Calculated properties

Compound  Symmetry  System  Functional  Net spin moment of the cell [μB]  Largest spin moment on one atom [μB]
montroydite (HgO)  Pnma  P substituting for O, 1 in 16  DFT-LDA  1  0.425